DFT results

[r²SCAN+rVV10] a-Si2N2O, reaction Si-O + H2S → Si-SH + H-O of one molecule with one Si-O bond, at one 1.63 Å bond picked for a low transition state, with the attacked Si bonded to 3 O and 1 N, and the leaving O to 2 Si at an angle of 122° to the bond (remark: this method missed its lab check on reaction energies; a learned potential made the glass; the attacked bond doesn't fully break): energy of the product minus that of the free molecule plus the empty glass = 0.27 eV
[rev-vdW-DF2] surface reaction HCOOH* → COOH* + H* over Rh(211) in the presence of 1.7 adsorbed acac groups per nm², 1.78 nm² cell, acac: acetylacetonate (remark: not checked against measurements): ΔE_r (each adsorbed species calculated separately) = -0.94 eV
[RPBE//rev-vdW-DF2] reaction C2* → 2 C* on Al/Cu-terminated η2-CuAl(001) (axes b < c < a) (remark: not checked against measurements): ΔE_r (each adsorbed species calculated separately) = 0.71 eV
[HSE06-D3(BJ)//r²SCAN+rVV10] Si(110), with one H on each top Si atom, etch step (*Si)SiF3 + HCl(g) → *SiH + SiClF3(g) (HCl breaking the last Si-Si back bond; once the site has reacted with 2 HF), 1.25 nm² cell (remark: not checked against measurements; may include the relief of strain in an etched pit): reaction energy ΔE_r (free reactants → free products) = -1.90 eV, energy change on forming the adsorbed products from the separated reactants = -2.22 eV, E_des of the gaseous product = 0.32 eV
[r²SCAN+rVV10//rev-vdW-DF2] surface step AlH(CH3)2(ads) → AlH(CH3)(ads) + CH3(ads) on Al-terminated θ-CuAl2(001) with a preadsorbed hfac coverage of 2.2 nm⁻², 1.83 nm² cell, hfac: hexafluoroacetylacetonate (remark: this method puts whole depositions too far uphill; the layer rearranges into a lower form than its reference; the surface itself rearranges; the search may have missed a lower arrangement of the layer): ΔE_r (each adsorbed species calculated separately) = -0.07 eV
[RPBE//rev-vdW-DF2] Si2H6* dissociating into SiH3SiH2* and H* on Ru/Si-terminated RuSi (CsCl type) (110) precovered with 6.2 CO per square nanometre, 0.97 nm² cell (remark: not checked against measurements; an adsorbate has partly split; an adsorbed state may be short-lived; it may split as it lands): ΔE_r (each adsorbed species calculated separately) = -1.02 eV
[r²SCAN+rVV10//rev-vdW-DF2] elementary step *SiHBr3 → *SiBr3 + *H on tetragonal-phase MoSi2(110) with mixed Mo/Si termination (remark: not checked against measurements): ΔE_r (each adsorbed species calculated separately) = 0.04 eV
[RPBE//r²SCAN+rVV10] α-cristobalite SiO2(101) with 4.9 single silanols per nm², reaction Zn-O-H* + TiCl4 → Zn-O-TiCl3* + HCl (next cycle's ligand exchange; following O-H* + ZnMe2 → O-ZnMe* + CH4 and then O-ZnMe* + H2O → O-Zn(OH)* + CH4; the grafted Zn is bonded to one O and one OH of the surface), 1.63 nm² cell (remark: not checked against measurements): final-state energy with the by-product desorbed, referenced to the isolated reactants (best site found) = -0.18 eV
[RPBE//r²SCAN+rVV10] clean Ge(001)-(2×1) apart from the reaction site, reaction PH* → P* + H* (decomposition of an adsorbed fragment; the group's H moves to a surface Ge atom that is bonded to its site) bridging neighbouring atoms of two dimers in one row (Ge and Ge), 2.56 nm² cell (remark: not checked against measurements; other bonds change too; the surface rearranged as it relaxed): ΔE_rxn = 0.22 eV
[r²SCAN+rVV10//rev-vdW-DF2] the reaction CHCHCHCHCO* + O* → CCHCHCHCO* + OH* on Pt(111) (remark: not checked against measurements): ΔE_r (each adsorbed species calculated separately) = -0.04 eV
[optB88-vdW//rev-vdW-DF2] CH2OH* → CHOH* + H* on Al/Ru-terminated RuAl(110) (remark: not checked against measurements): ΔE_r (each adsorbed species calculated separately) = -0.57 eV
[r²SCAN+rVV10//rev-vdW-DF2] the reaction Si2H6* → SiH3SiH2* + H* on Co/Si-terminated CoSi(100) precovered with 1.9 (Cp) per nm², 1.56 nm² cell (remark: not checked against measurements; it may split as it lands; the slab's lower magnetic state isn't used): ΔE_r (each adsorbed species calculated separately) = -0.56 eV
[r²SCAN+rVV10//rev-vdW-DF2] HCOOH* → COOH* + H* on Ru(10-15) precovered with 8.9 O/nm², 1.35 nm² cell (remark: not checked against measurements; the search may have missed a lower arrangement of the layer): ΔE_r (each adsorbed species calculated separately) = 0.26 eV
[RPBE//r²SCAN+rVV10] H/Si0.5Ge0.5(100)-(2×1) at a coverage of one H on each dimer atom, etch step (*Ge)2(*SiH)Ge• + Cl2(g) → (*Ge)2(*SiH)GeCl + Cl(g) (the dangling bond taking Cl from Cl2), 1.22 nm² cell (remark: not checked against measurements; one random arrangement of the alloy; other bonds change too; without the halogen atom's spin-orbit coupling): reaction energy ΔE_r (free reactants → free products) = -0.85 eV, energy change on forming the adsorbed products from the separated reactants = -2.17 eV
[HSE06-D3(BJ)//r²SCAN+rVV10] LaF3(0001) surface, ligand transfer F* + Al(CH3)2(OCH3) → OCH3* + AlF(CH3)2, which hands OCH3 to a top La atom (originally bonded to 9 F), 1.33 nm² cell (remark: not checked against measurements; other bonds change too): reaction energy ΔE = E(separated products) − E(separated reactants) = -0.08 eV, energy of the adsorbed product state with respect to the separated reactants = -2.11 eV, energy change on desorption of the gaseous product = 2.03 eV
[optB88-vdW//rev-vdW-DF2] the reaction CH2C(O)CHC(CH)O* + O* → CHC(O)CHC(CH)O* + OH* on Ir(100) (remark: not checked against measurements): ΔE_r (each adsorbed species calculated separately) = -0.08 eV